Simulation summary

MnCr2O6 in P-1, element: Cr
functional: PBEsol+U+V (U and V by linear response)
largest moment of an atom by PBEsol+U+V: 2.86 μB